DFT results

According to SevenNet-l3i5 (machine-learned potential), HfSi2GeO8 (Cmm2) has a volume of 10 Å³ per atom.
At the SevenNet-l3i5 (machine-learned potential) level, Nb5Mn2 (R-3m) shows an enthalpy of formation of 0.2 eV per atom.
At the LDA level, In2Al3P4As (R3m) shows a volume of 22 Å³ per atom.
At the LDA level, W3Ir (Pm-3n) shows a density of electronic states g(E) within roughly 0.2 eV on either side of the Fermi level of 0.930 states/eV per atom.